Calculated properties

LAK on r2SCAN geometries predicts that an O atom (bonded to 1 Ga and 3 Zn; 3.21 Å from the defect) at interstitial H (charge -1; as a hydroxyl; nearest metals Ga at 2.3 Å, Zn at 2.4 Å, Ga at 2.7 Å, Ga at 2.8 Å and Zn at 2.9 Å) in amorphous Ga-Zn oxide (Ga:Zn = 1:2) (remark: such values missed their lab check; a learned potential made the glass; metals trap two of the electrons, and in HSE06 such forms are almost never as stable as charge +1) has a ¹⁷O quadrupole coupling constant (C_Q) of 2.76 MHz.
PBEsol + Boltzmann transport with a constant relaxation time predicts that BaPdSn3 (I4mm) (r2SCAN lattice parameters and atomic positions) (remark: the same calculation in r2SCAN missed its lab check on Hall coefficients for a constant mean free path; a component's sign depends on the scattering that is assumed) has a normal Hall coefficient at 295 K (low field along a, negative for n-type conduction) of 2.80 ×10⁻¹⁰ m³/C, a 295 K low-field ordinary Hall coefficient (B along c, electrons negative, holes positive) of 5.54 ×10⁻¹⁰ m³/C and an orientationally averaged weak-field ordinary Hall coefficient at 295 K of 3.72 ×10⁻¹⁰ m³/C.
r2SCAN+rVV10 with PBEsol's Born charges and ε∞ gives TiO2:Sr,H (rutile, 1 Sr_Ti + 2 H_i in 16 f.u.) (energetically most favorable arrangement found, no external stress, P1 space group, axes of the rutile parent cell with a ≤ b, single-domain fixed-cell response at 0 K) (remark: this method missed its lab check; the rutile cell can't hold a distortion that may lower it; undoped rutile TiO2 comes out much too soft) an avg. static dielectric constant κ of 119, a zero-frequency relative permittivity along a of 110, a b-axis static dielectric constant of 96.1 and a static permittivity εc of 150.
DFT (r2SCAN) predicts that Cu (Fm-3m) (in uniaxial strain normal to (111), lateral lattice held) (remark: not checked against measurements; in r2SCAN an instability sets in before the peak) has an ideal strength under uniaxial strain (first maximum of the true stress) of 24.5 GPa, a critical engineering strain εc at peak tensile stress of 21 % and a ratio of theoretical strength to longitudinal modulus of 0.086.